Simulation summary

| Compound | Space group | Theory | Density of states within about 0.4 eV of the Fermi energy [states/eV per atom] |
|---|---|---|---|
| AgAu2CaIn3Y2 | Imm2 | r2SCAN+rVV10+SOC | 0.401 |